m-HfO2 (100) slab in vacuum (P21/c, 6 cation layers), NH groups replacing surface oxygen one for one, 1 per 27 Å² on each face / HSE06 on r2SCAN+rVV10 geometries (remark: not checked against measurements) / E_surf (mean of both faces, relative to the crystal and free NH3 and H2O at 0 K) 2.40 J m-2 / relative energy (references: monoclinic P21/c bulk, free NH3 and free H2O, 0 K) 679.9 meV per cation / formation energy per NH replacing one O of the pristine slab, using NH3 and producing H2O (negative if favorable) 0.986 eV